Simulation summary

An O atom (bonded to 1 In, 1 Ga and 1 Zn; 3.39 Å from the defect) at interstitial H (charge -1; as a hydroxyl; nearest metals Ga at 2.2 Å, Ga at 2.5 Å, Ga at 2.7 Å, Zn at 2.8 Å and In at 3.0 Å) in amorphous InGaZnO4 was studied in HSE06 on r2SCAN geometries (remark: such values missed their lab check; a learned potential made the glass; metals trap two of the electrons, and in HSE06 such forms are almost never as stable as charge +1; includes a lasting rearrangement of the glass; the sign means little, as η is near 1), where its NQCC C_Q for ¹⁷O equals 2.82 MHz.